Calculated properties

crystal, symmetry, system, theory, computed VBM–CBM gap [eV]
Po3AsP, P2/c, "biaxially strained by +2.25% in the (100) plane, cell otherwise fixed", LDA, 0.00